Calculated properties

Within DFT (PBEsol), CsCl-type AlPd is found to have a volume of 14.1 Å³/atom.

Cl6SnZr (R-3) (+1.6% [0001] uniaxial strain, lateral dimensions fixed) was studied in DFT (PBEsol), where its computed band gap equals 2.15 eV.

Au2CdSiTe4 (I-42m) was studied in hybrid DFT (HSE06), where its computed smallest direct gap equals 0.376 eV and its hole mass (harmonic mean over directions) equals 0.098 m_e.

Within hybrid DFT (HSE06), Ba2ZnAl7 (P-4m2) is found to have a computed band gap of 0.00 eV.

Within DFT (PBEsol), CrIrTa2 (P4/mmm) is found to have a volume of 15.1 Å³/atom.

SbNbO4 (P21/c) was studied in DFT (r2SCAN), where its highest zone-centre vibration of the computed cell equals 892.9 cm⁻¹.

AgCuPt2 (P4mm) was studied in PET-OMAD-S (machine-learned potential), where its elastic constant C44 equals 71.60 GPa, its Poisson's ratio (Hill average) equals 0.346, its longitudinal speed of sound in a polycrystal equals 4.110 km/s, its transverse speed of sound in a polycrystal equals 1.995 km/s and its elastic Debye temperature equals 274.0 K.

Within MACE-MPA-0 (machine-learned potential), As4Au2Ba3Zn2 (P-3m1) is found to have a lowest optical phonon at the zone centre (negative if imaginary) of 32.04 cm⁻¹.

Within DFT (r2SCAN), Cl3GeNa (R3c) (biaxial ε_∥ = +1.5%, (0001) plane) is found to have a volume of 30.4 Å³/atom.

1T-SiTe2 (P-3m1) (on the lattice of AsTe2) was studied in DFT (PBEsol), where its computed band gap equals 0.00 eV.

Within DFT (PBEsol), Cs2O5SSe (P1) is found to have a mean electronic relative permittivity of 2.557 and a long-wavelength refractive index (mean over directions) of 1.599.

Ba2Ca2P2O (I4/mmm) was studied in hybrid DFT (HSE06), where its computed band gap equals 1.20 eV.

GaHfScZn (I-4m2) (same cell size and shape as HfTiZnGa) was studied in DFT (PBEsol) (remark: without LO-TO splitting), where its highest zone-center phonon equals 280 cm-1.

La2AsS (P4/mmm) was studied in DFT (r2SCAN), where its density of states within about 0.2 eV of the Fermi level equals 0.380 states/eV per atom, its mean Fermi velocity equals 6.722 10⁵ m/s, its shear modulus (Hill average) equals 45.09 GPa, its Young's modulus (Hill average) equals 113.1 GPa, its elastic constant C11 equals 132.8 GPa and its elastic constant C12 equals 71.83 GPa.

Within DFT (r2SCAN), AuFrS (Cmcm) is found to have a volume of 39.5 Å³/atom.

AgGaGeSeS3 (P1) (on the lattice of NaGaGeSeS3) was studied in DFT (PBEsol), where its static dielectric constant equals 11.8.

Within hybrid DFT (HSE06), Sb2ScV2Zr (I4mm) is found to have an elastic constant C33 of 222.6 GPa, an elastic constant C44 of 57.07 GPa, a Poisson's ratio (Hill average) of 0.291, a longitudinal speed of sound in a polycrystal of 5.515 km/s, a transverse speed of sound in a polycrystal of 2.994 km/s and an elastic Debye temperature of 372.0 K.

Mg4S4SnTe (R3m) was studied in DFT (r2SCAN) (remark: doubtful), where its electron effective mass equals 1.20 m_e.

Within DFT (r2SCAN), CuIn5 (P4/mmm) (same cell size and shape as AuIn5) is found to have a density of states within about 0.2 eV of the Fermi level of 0.422 states/eV per atom.

Within PBEsol0+SOC, LiSc2NbO6 (R3) is found to have a bulk modulus of 118 GPa.

H6IrK2Na (Fm-3m) (biaxial ε_∥ = +1.6%, (110) plane) was studied in OFR2, where its energy relative to the unstrained cell equals 1.417 meV/atom and its mean in-plane stress, positive in tension equals 1.223 GPa.

Si2Ti2Zr (P4/mbm) was studied in PET-OMAD-S (machine-learned potential), where its lowest optical phonon at the zone centre (negative if imaginary) equals 122.0 cm⁻¹.

Within DFT (r2SCAN), AuBaCaP (F-43m) is found to have a volume of 26.9 Å³/atom.

BV (I41/amd) was studied in hybrid DFT (HSE06), where its density of states within about 0.2 eV of the Fermi level equals 0.245 states/eV per atom.